Computed values

Cd on BAs(110) / r²SCAN with HSE06 band edges (remark: this method failed a lab check: a barrier's change between two contacts on one III–V crystal; this method failed a lab check: a barrier's change between two nitrides or other such compounds on Si or Ge) / electron Schottky barrier: 1.49 eV / hole Schottky barrier: 0.276 eV
δ-Ni2Si(100) on top of orthorhombic YF3(101) / r²SCAN+rVV10 with HSE06 band edges (remark: this method failed a lab check: a barrier's change between two metals on one substrate) / electron Schottky barrier: 3.13 eV / hole Schottky barrier: 7.18 eV
fcc Rh(100) on top of orthorhombic InS(100), coincidence cell 3 / r²SCAN+rVV10 with HSE06 band edges (remark: this method failed a lab check: a barrier's change between two metals on one substrate) / electron Schottky barrier: 0.420 eV / hole Schottky barrier: 1.47 eV
fcc Ag(111) on top of hexagonal Na3P(10-10), coincidence cell 2 / r²SCAN+rVV10 with HSE06 band edges (remark: this method failed a lab check: a barrier's change between two metals on one substrate) / electron Schottky barrier: 0.265 eV / hole Schottky barrier: 0.892 eV
Pm-3m LiTl(111) on P63/mmc Al5C3N(0001) / r²SCAN+rVV10 with HSE06 band edges (remark: this method failed a lab check: a barrier's change between two metals on one substrate) / electron Schottky barrier: 0.484 eV / hole Schottky barrier: 1.82 eV
monolayer MoSSe (S side down)/Cu(111) interface / r²SCAN+rVV10 with HSE06 band edges (remark: this method failed a lab check: a barrier's change between two contacts, against spectra) / electron Schottky barrier: 0.358 eV / hole Schottky barrier: 1.59 eV
monolayer ZrSe2 on TaSe2 / r²SCAN+rVV10 with HSE06 band edges (remark: this method failed a lab check: a barrier's change between two contacts, against spectra) / electron Schottky barrier: 0.620 eV / hole Schottky barrier: 0.422 eV
Fm-3m Ag(111) on Fm-3m YN(100) / r²SCAN+rVV10 with HSE06 band edges (remark: this method failed a lab check: a barrier's change between two metals on one substrate) / electron Schottky barrier: -0.0626 eV / hole Schottky barrier: 1.13 eV
cubic HfW2(111) on top of monoclinic MnPS3(001) / r²SCAN+rVV10 with HSE06 band edges (remark: this method failed a lab check: a barrier's change between two metals on one substrate) / electron Schottky barrier: 1.79 eV / hole Schottky barrier: 1.19 eV
Nb deposited on CdSe(000-1) / r²SCAN with HSE06 band edges (remark: this method failed a lab check: a barrier's change between two contacts on one III–V crystal; this method failed a lab check: a barrier's change between two nitrides or other such compounds on Si or Ge) / electron Schottky barrier: 0.0401 eV / hole Schottky barrier: 1.37 eV
tetragonal Ir3Si(101) on top of hexagonal Sc2O2S(0001) / r²SCAN+rVV10 with HSE06 band edges (remark: this method failed a lab check: a barrier's change between two metals on one substrate) / electron Schottky barrier: 1.48 eV / hole Schottky barrier: 1.76 eV
Fm-3m Fe3Si(111) on P-3m1 La2O2Se(0001) / r²SCAN+rVV10 with HSE06 band edges (remark: this method failed a lab check: a barrier's change between two metals on one substrate) / electron Schottky barrier: 1.30 eV / hole Schottky barrier: 1.96 eV
monolayer MoSSe (S side down)/RhTe2 interface / r²SCAN+rVV10 with HSE06 band edges (remark: this method failed a lab check: a barrier's change between two contacts, against spectra) / electron Schottky barrier: 0.583 eV / hole Schottky barrier: 1.36 eV
fcc Ag(110) on top of cubic CuBr(110) / r²SCAN+rVV10 with HSE06 band edges (remark: this method failed a lab check: a barrier's change between two metals on one substrate) / electron Schottky barrier: 1.23 eV / hole Schottky barrier: 0.958 eV
I-4 Ni3P(110) on I-42d MgGeAs2(001) / r²SCAN+rVV10 with HSE06 band edges (remark: this method failed a lab check: a barrier's change between two metals on one substrate) / electron Schottky barrier: 0.928 eV / hole Schottky barrier: 0.585 eV
monolayer antimonene/Ag(100) interface / r²SCAN+rVV10 with HSE06 band edges (remark: this method failed a lab check: a barrier's change between two contacts, against spectra) / electron Schottky barrier: 0.647 eV / hole Schottky barrier: 0.823 eV
Fm-3m Au(100) on F-43m ScPtSb(100) / r²SCAN+rVV10 with HSE06 band edges (remark: this method failed a lab check: a barrier's change between two metals on one substrate) / electron Schottky barrier: 0.799 eV / hole Schottky barrier: -0.0224 eV
L10 NbIr(101) on top of tetragonal TeO2(101) / r²SCAN+rVV10 with HSE06 band edges (remark: this method failed a lab check: a barrier's change between two metals on one substrate) / electron Schottky barrier: 1.78 eV / hole Schottky barrier: 2.35 eV
cubic LaZn(111) on top of orthorhombic GeSe(100) / r²SCAN+rVV10 with HSE06 band edges (remark: this method failed a lab check: a barrier's change between two metals on one substrate) / electron Schottky barrier: 0.102 eV / hole Schottky barrier: 1.23 eV
δ-NbN(100) on top of cubic Th3P4(100) / r²SCAN+rVV10 with HSE06 band edges (remark: this method failed a lab check: a barrier's change between two metals on one substrate) / electron Schottky barrier: -0.171 eV / hole Schottky barrier: 0.718 eV
Pd on Ga2AsP(001) / r²SCAN with HSE06 band edges (remark: this method failed a lab check: a barrier's change between two contacts on one III–V crystal; this method failed a lab check: a barrier's change between two nitrides or other such compounds on Si or Ge) / electron Schottky barrier: 1.20 eV / hole Schottky barrier: 0.609 eV
fcc Au(111) on top of tetragonal KN3(100), coincidence cell 2 / r²SCAN+rVV10 with HSE06 band edges (remark: this method failed a lab check: a barrier's change between two metals on one substrate) / electron Schottky barrier: 3.22 eV / hole Schottky barrier: 2.30 eV
Fm-3m Ag(100) on I4/mmm Cs2HgO2(001) / r²SCAN+rVV10 with HSE06 band edges (remark: this method failed a lab check: a barrier's change between two metals on one substrate) / electron Schottky barrier: 2.61 eV / hole Schottky barrier: 0.802 eV
cubic ZrIr3(100) on top of half-Heusler YNiSb(100) / r²SCAN+rVV10 with HSE06 band edges (remark: this method failed a lab check: a barrier's change between two metals on one substrate) / electron Schottky barrier: 0.332 eV / hole Schottky barrier: 0.0683 eV